Calculations on orthorhombic Ti<sub>2</sub>TaB<sub>4</sub> [#44] with DFT (r2SCAN) yield a formation energy of -1.0 eV/atom.

With r²SCAN+rVV10, we obtain for tetragonal Mg<sub>2</sub>GeSe<sub>4</sub> [#82] a formation energy of -0.9 eV/atom.